formula; space group; measured; theory; energy of formation [eV per atom]
Cl3Fe; R-3c, no. 167; Cl3Fe (BiI3 type, R-3): formation enthalpy = -95.46 kcal/mol (298 K); r2SCAN+rVV10; -1.10
NiO6Pb2W; Fm-3m, no. 225; -; r2SCAN+U; -1.69
NiAs-type MgS; -; MgS (Fm-3m): formation enthalpy = -346 kJ/mol (298.15 K); r2SCAN meta-GGA; -1.65
zinc-blende OZn; -; OZn (zincite, P63mc): formation enthalpy = -1.803 eV/atom (298 K); r2SCAN meta-GGA; -1.63
Cs2MnO4V; I-4, no. 82; -; r2SCAN+rVV10; -2.22
BiO3Ra; Pm-3m, no. 221; -; r2SCAN meta-GGA; -1.93
CaLu2Se4; Fd-3m, no. 227; -; r2SCAN+rVV10; -2.09
AlGeHRa; Pmn21, no. 31; -; r2SCANh; -0.54